Calculated properties

formula  symmetry  method  theoretical electronic band gap [eV]  measured
As3Ga4Sb  No. 160  HSE06  0.36  GaAs0.75Sb0.25 (alloy, F-43m): band gap = 1.08 eV (film, 300 K, photoemission)